Calculated properties

formula	space group	functional	remark	enthalpy of formation [eV per atom]
rhombohedral ordered LaIn$_{0.5}$Ga$_{0.5}$O$_3$	R-3	PBE+D3	doubtful: it includes the strain energy of another functional's geometry	-2.59
tetragonal NiCo$_2$Si$_6$	I4/mmm	PET-OMat-S (machine-learned potential)	-	-0.44